First-principles data

compound & theory & remark & thermodynamic threshold (T = 0 K) [eV] \\
\hline
the gas-phase dissociative electron attachment e⁻ + InOBr → InBr + O⁻ & ωB97M-V//ωB97X-D3(BJ) & not checked against measurements & 0.65 \\